Q: What does transition-state theory on HSE06-D3(BJ)//r2SCAN+rVV10 give for the reaction Mo(PhEt)2 → Mo(PhEt)* + PhEt (Mo(PhEt)2 = bis(ethylbenzene)molybdenum) at a full inhibitor layer of acetylacetone (enol) (bound by Hacac + NH2* → C5H7O2* + NH3; 3.4 per nm²) on amorphous Si3N4 with 4.3 NH2 and 4.3 NH per nm² (1.16 nm² cell, gas at 10 Pa) (remark: not checked against measurements; from a constrained structure, not a true saddle; its edge-sharing tetrahedra may be unusually reactive; its electronic state is in doubt; one patch of a glass that a learned potential made; the final products' energy is unknown; the slab has a lower form; with estimated vibrations)?
A: The common logarithm of the net per-site reaction rate in s⁻¹ at 150 °C, competition from other reactions ignored is -96.1, the common logarithm of the net per-site reaction rate in s⁻¹ at 250 °C, competition from other reactions ignored is -78.4 and the common logarithm of the net per-site reaction rate in s⁻¹ at 350 °C, competition from other reactions ignored is -66.4.

Task: estimate the transition-state theory on r2SCAN+rVV10 result for the reaction Ru(chd)(CO)3 → C9H7O3Ru* + H* (by C-H scission, on the surface's metal atoms; Ru(chd)(CO)3 = tricarbonyl(1,3-cyclohexadiene)ruthenium) at a full inhibitor layer of butanal (bound by butanal → C4H7O* + ½ H2; 5.6 per nm²), less one molecule per cell, on pristine TiN(100) (supercell area 1.78 nm², p_gas = 10 Pa) (remark: not checked against measurements; a product has no bond to the surface, and might desorb; assumes that the H is carried off; its electronic state is in doubt; with estimated vibrations).
Answer: common logarithm of the net per-site reaction rate in s⁻¹ at 150 °C, competition from other reactions ignored -19.8, common logarithm of the net per-site reaction rate in s⁻¹ at 250 °C, competition from other reactions ignored -16.4 and common logarithm of the net per-site reaction rate in s⁻¹ at 350 °C, competition from other reactions ignored -14.0

Q: What does transition-state theory on HSE06-D3(BJ)//r2SCAN+rVV10 give for the reaction C2H5O* + H2 → C2H6O + H* at a full inhibitor layer of iodoethane (bound by EtI + H* → C2H5* + HI; 4.5 per nm²) on non-crystalline Al2O3 with 7.2 surface OH groups per square nanometer (supercell area 1.11 nm², p_gas = 10 Pa) (remark: r2SCAN+rVV10 missed its lab check on layers' densities and losses; a lower path may exist; one patch of a glass that a learned potential made; the slab has a lower form)?
A: The common logarithm of the net per-site reaction rate in s⁻¹ at 150 °C, competition from other reactions ignored is -17.3, the common logarithm of the net per-site reaction rate in s⁻¹ at 250 °C, competition from other reactions ignored is -13.5, the common logarithm of the net per-site reaction rate in s⁻¹ at 350 °C, competition from other reactions ignored is -11.0 and the common logarithm of the net per-site reaction rate in s⁻¹ at 450 °C, competition from other reactions ignored is -9.2.

Q: What does transition-state theory on optB88-vdW//r2SCAN+rVV10 give for the reaction Mo(CO)6 → Mo(CO)5* + CO* at a full inhibitor layer of bis(dimethylamino)dimethylsilane (bound by SiMe2(NMe2)2 → SiC4H12N* + C2H6N*; 1.3 per nm²), less one molecule per cell, on bare W(110) slab (supercell area 1.48 nm², p_gas = 10 Pa) (remark: not checked against measurements; an unconfirmed saddle; with estimated vibrations)?
A: The common logarithm of the net per-site reaction rate in s⁻¹ at 150 °C, competition from other reactions ignored is 4.1, the common logarithm of the net per-site reaction rate in s⁻¹ at 250 °C, competition from other reactions ignored is 3.8 and the common logarithm of the net per-site reaction rate in s⁻¹ at 350 °C, competition from other reactions ignored is 3.3.

Q: What does transition-state theory on r2SCAN+rVV10 give for the reaction Ru(EtCp)(NC4H4) → C11H12NRu* + H* (by C-H scission; Ru(EtCp)(NC4H4) = (ethylcyclopentadienyl)(pyrrolyl)ruthenium) at a full inhibitor layer of acetylacetone (enol) (bound by Hacac → C5H7O2* + ½ H2; 2.5 per nm²) on bare Ru(0001) slab (supercell area 1.57 nm², p_gas = 10 Pa) (remark: not checked against measurements; a spectator ligand has slipped on or left its metal; an unconfirmed saddle; assumes that the H is carried off; other bonds change too; the inhibitors move aside, over an unknown barrier; the top may be a constrained point on the way into the layer; with estimated vibrations)?
A: The common logarithm of the net per-site reaction rate in s⁻¹ at 150 °C, competition from other reactions ignored is -14.3, the common logarithm of the net per-site reaction rate in s⁻¹ at 250 °C, competition from other reactions ignored is -11.9 and the common logarithm of the net per-site reaction rate in s⁻¹ at 350 °C, competition from other reactions ignored is -10.2.

Task: estimate the transition-state theory on rev-vdW-DF2//r2SCAN+rVV10 result for the reaction O-H* + Ru(C6H6)(chd) → O-Ru(C6H6)(chd·H)* (Ru(C6H6)(chd) = (benzene)(1,3-cyclohexadiene)ruthenium) at a full inhibitor layer of bis(dimethylamino)dimethylsilane (bound by SiMe2(NMe2)2 + H* → SiC4H12N* + C2H7N; 0.7 per nm²) on SiOCH model surface of methylated a-SiO2 (2.8 Si-CH3/nm², 1.4 OH/nm²) (supercell area 1.45 nm², p_gas = 10 Pa) (remark: not checked against measurements; a spectator ligand has slipped on or left its metal; one patch of a glass that a learned potential made; the slab may have a lower form; with estimated vibrations).
Answer: common logarithm of the net per-site reaction rate in s⁻¹ at 150 °C, competition from other reactions ignored -22.0, common logarithm of the net per-site reaction rate in s⁻¹ at 250 °C, competition from other reactions ignored -18.3 and common logarithm of the net per-site reaction rate in s⁻¹ at 350 °C, competition from other reactions ignored -16.5

Task: estimate the transition-state theory on optB88-vdW//r2SCAN+rVV10 result for the reaction [C4H9S]* + Hf(OtBu)4 → OtBu* + [C4H9S]Hf(OtBu)3* (Hf(OtBu)4 = tetrakis(tert-butoxo)hafnium) at a full inhibitor layer of butanethiol (bound by BuSH → C4H9S* + ½ H2; 6.1 per nm²) on bare Cu(111) (1.48 nm² cell, gas at 10 Pa) (remark: not checked against measurements; a higher saddle may lie on the way; a product has no bond to the surface, and might desorb; a surface atom is drawn up, over an unknown barrier; an inhibitor lifts off the surface, over an unknown barrier; an unconfirmed saddle; the product can fall back, so it assumes a further step that takes 1 s; with estimated vibrations).
Answer: common logarithm of the net per-site reaction rate in s⁻¹ at 150 °C, competition from other reactions ignored -32.2, common logarithm of the net per-site reaction rate in s⁻¹ at 250 °C, competition from other reactions ignored -29.1 and common logarithm of the net per-site reaction rate in s⁻¹ at 350 °C, competition from other reactions ignored -27.0

Task: estimate the transition-state theory on ωB97M-V//r2SCAN+rVV10 result for the reaction O-H* + HfCp(NMe2)3 → O-Hf(C5H5)(NMe2)2* + HNMe2 (HfCp(NMe2)3 = (cyclopentadienyl)tris(dimethylamido)hafnium) at a full inhibitor layer of butanethiol (bound by BuSH + OH* → C4H9S* + H2O; 3.3 per nm²), less one molecule per cell, on non-crystalline HfO2 with 6.7 surface OH groups per square nanometer (supercell area 1.19 nm², p_gas = 10 Pa) (remark: not checked against measurements; an unconfirmed saddle; one patch of a glass that a learned potential made; the separated products may be too high; with estimated vibrations).
Answer: common logarithm of the net per-site reaction rate in s⁻¹ at 150 °C, competition from other reactions ignored 4.1, common logarithm of the net per-site reaction rate in s⁻¹ at 250 °C, competition from other reactions ignored 3.3 and common logarithm of the net per-site reaction rate in s⁻¹ at 350 °C, competition from other reactions ignored 2.3